DFT results

crystal & space group & case & functional & remark & result \\
\hline
monoclinic In$_2$GaN$_3$ & Cm & -1.5% biaxial strain parallel to (010) & DFT (PBEsol) & - & longest In–X distance (X = first-shell neighbor) 2.175 Å; lattice strain perpendicular to the (010) planes 1.316 % \\
InAl3N4 & P3m1 & - & PBE0@PBE & - & calculated direct band gap 3.261 eV \\
Ag3Pd3Sn2 & Pm & - & DFT-LDA & - & volume per atom 16.3 Å3/atom \\
cubic perovskite KGeI$_3$ & - & - & WC & - & calculated direct band gap 0.375 eV \\
hexagonal AuNiO$_2$ & P6$_3$/mmc & uniaxial strain ε = +3% along [1$\bar{1}$00] & DFT (PBEsol) & - & a-axis lattice constant 2.979 Å; unit-cell parameter c 11.99 Å; density 10.61 g/cm3; average nearest-neighbor distance 1.959 Å; shortest Au nearest-neighbour distance 2.042 Å; longest Au–X distance (X = first-shell neighbor) 2.042 Å \\
AgCoSi2O6 & C2/c & - & r2SCAN meta-GGA & - & largest single-site spin moment (m$_{max}$) 2.860 μ_B \\
monoclinic NbTi$_3$Si$_2$Ge$_2$ & Pm & +3% biaxial strain parallel to (001) & DFT-LDA & - & density of states at the Fermi energy 0.668 states/eV per atom \\
orthorhombic PTaO$_4$ & Cmmm & - & WC & - & calculated band gap 0.00 eV \\
monoclinic ordered PtSi$_{0.25}$Ge$_{0.75}$ & Pm & +2% biaxial strain parallel to (001) & optB88-vdW & - & volume per atom 17.2 Å3/atom \\
hexagonal PF$_5$ & P6$_3$/mmc & +4.5% shear, axes [1$\bar{1}$00] and [0001] & rev-vdW-DF2 & - & E$_{strained}$ − E$_{unstrained}$ 0.227 meV/atom; τ$_{shear}$ 0.119 GPa \\
tetragonal MnCl$_2$ & P4$_2$/nmc & - & PBE+D3(BJ) & not the ground state; doubtful & Poisson's ratio (Hill) 0.337 \\
Pd2Au & P63/mmc & at 6 GPa & DFT-LDA & - & DOS within ~0.2 eV of E$_F$ 1.326 states/eV per atom \\